Ca2FeReO6 (P21/c) | r2SCAN+U | magnetic moment per atom 0.30 μB/atom; vs observed: saturation moment per atom 0.22 μB (double perovskite, 4.2 K, at 5 T)
HfNiSi (Pnma) | PBE | magnetic moment per atom 0.00 μB/atom